DFT results

* native oxide of tungsten, modeled as amorphous WO3 with 4.1 OH per nm², reaction O-H* + Si(nPr)(OMe)3 → O-Si(nPr)(OMe)2* + MeOH (Si(nPr)(OMe)3 = trimethoxy(propyl)silane), 1.46 nm² cell: HSE06-D3(BJ)//r2SCAN+rVV10 (remark: r2SCAN+rVV10 missed its lab check on barriers; a higher saddle may lie on the way; an approximate top, which may be no true saddle; one patch of a glass that a learned potential made) activation barrier (from the adsorbed state) 0.72 eV, transition-state energy (relative to the separated reactants) -0.50 eV
* native cobalt oxide, modelled as wurtzite CoO(0001) with 5.7 bridging OH/nm², reaction C4H12NOSi* + H2 → C4H13NOSi + H* at a full inhibitor layer of bis(dimethylamino)dimethylsilane (bound by SiMe2(NMe2)2 + H* → SiC4H12N* + C2H7N; 2.8 per nm²), 1.40 nm² cell: HSE06-D3(BJ)//r2SCAN+rVV10 (remark: r2SCAN+rVV10 missed its lab check on layers' densities and losses) activation barrier (from the adsorbed state) 0.81 eV, transition-state energy (relative to the separated reactants) 0.74 eV, reaction energy (from the separated reactants to the adsorbed products) 0.66 eV, reaction energy (from the separated reactants to the separated products) 1.73 eV, desorption energy of the gaseous product 1.07 eV
* NiAl (110), bare, reaction HfCp(NMe2)3 → Hf(C5H5)(NMe2)2* + NMe2* (HfCp(NMe2)3 = (cyclopentadienyl)tris(dimethylamido)hafnium), 0.92 nm² cell: optB88-vdW//r2SCAN+rVV10 (remark: r2SCAN+rVV10 missed its lab check on barriers; crowded by its periodic images; the saddle may be that of another motion) activation barrier (from the adsorbed state) 0.60 eV, transition-state energy (relative to the separated reactants) -0.86 eV
* TiN (100), bare, reaction C4H7O2* → C4H7O* + O* at a full inhibitor layer of butanoic acid (bound by nPrCOOH → C4H7O2* + ½ H2; 5.6 per nm²), 1.78 nm² cell: RPBE//r2SCAN+rVV10 (remark: r2SCAN+rVV10 missed its lab check on layers' densities and losses) activation barrier 2.54 eV
* AlN(0001), with NH2 on three in four of the top Al atoms and NH3 on the rest, carrying the product of N-H* + MoOF4 → N-MoOF3* + HF, reaction MoOF3* + H2 → MoHOF2* + HF, 1.00 nm² cell: r2SCAN+rVV10 (remark: not checked against measurements; the polar slab has an unscreened field; the precursor's own reaction is doubtful; the reference surface relaxed to a lower form) activation barrier (from the adsorbed state) 1.38 eV, transition-state energy (relative to the separated reactants) 1.29 eV, reaction energy (from the separated reactants to the adsorbed products) 1.05 eV, reaction energy (from the separated reactants to the separated products) 1.59 eV, desorption energy of the gaseous product 0.54 eV
* amorphous HfO2 bearing 6.7 fluorine atoms per square nanometer, reaction MoCl5 → MoCl4* + Cl*, 1.19 nm² cell: optB88-vdW//r2SCAN+rVV10 (remark: r2SCAN+rVV10 missed its lab check on barriers; a lower path may exist; one patch of a glass that a learned potential made; the slab has a lower form) activation barrier (from the adsorbed state) 0.12 eV, transition-state energy (relative to the separated reactants) -1.49 eV
* TiC (100), bare, reaction Mo(CO)6 → Mo(CO)5* + CO*, 1.21 nm² cell: optB88-vdW//r2SCAN+rVV10 (remark: r2SCAN+rVV10 missed its lab check on barriers; the saddle may be that of another motion) activation barrier (from the adsorbed state) 0.63 eV, transition-state energy (relative to the separated reactants) -0.56 eV
* clean (110) facet of Mo, reaction MoF6 → MoF5* + F* at a full inhibitor layer of butylphosphonic acid (bound by BuPO3H2 → PC4H10O3* + ½ H2; 5.9 per nm²), 1.54 nm² cell: r2SCAN+rVV10 (remark: not checked against measurements; a structure isn't fully relaxed; from a constrained structure, not a true saddle; its electronic state is in doubt; the adsorbed precursor is ionized, so this holds only at about one per cell; the inhibitors move aside, over an unknown barrier) activation barrier (from the adsorbed state) 5.49 eV
* clean (0001) facet of Co, reaction Ru(acac)3 → C15H20O6Ru* + H* (by C-H scission; Ru(acac)3 = tris(acetylacetonato)ruthenium), 1.47 nm² cell: RPBE//r2SCAN+rVV10 (remark: r2SCAN+rVV10 missed its lab check on barriers; a higher saddle may lie on the way; crowded by its periodic images; the adsorbed molecule has a nearly broken bond) activation barrier (from the adsorbed state) 1.15 eV
* Si(100)-(2×1), with one NH2 and one H on each dimer, and every NH2 on the same side of the row, reaction MoOCl4 → MoCl4* + O*, 1.18 nm² cell: r2SCAN+rVV10 (remark: this method missed its lab check on barriers; an electron probably moves on adsorption) activation barrier (from the adsorbed state) 0.94 eV
* ruthenium (0001) surface with an ordered (2×2) oxygen adlayer in hcp hollows at 1/4 monolayer coverage, reaction C3H9Si* → CH3* + C2H6Si* at a full inhibitor layer of (dimethylamino)trimethylsilane (bound by SiMe3(NMe2) → SiC3H9* + C2H6N*; 1.1 per nm²), 1.76 nm² cell: r2SCAN+rVV10 (remark: this method missed its lab check on layers' densities and losses) activation barrier 0.99 eV
* clean (110) facet of W, reaction C6H18NSi2* → CH2* + C5H16NSi2* at a full inhibitor layer of hexamethyldisilazane (bound by SiMe3(NHSiMe3) → Si2C6H18N* + ½ H2; 2.0 per nm²), 1.48 nm² cell: optB88-vdW//r2SCAN+rVV10 (remark: r2SCAN+rVV10 missed its lab check on layers' densities and losses; some of the layer's molecules broke further as it was packed) activation barrier 0.24 eV